First-principles data

We ran r²SCAN+rVV10 on the ligand transfer F* + Si(CH3)4 → CH3* + SiF(CH3)3, which hands CH3 to a top Zr atom (originally bonded to 6 F) on β-ZrF4(-111) (1.80 nm² cell) and found that its length of the new C-Zr bond in the product is 2.18 Å.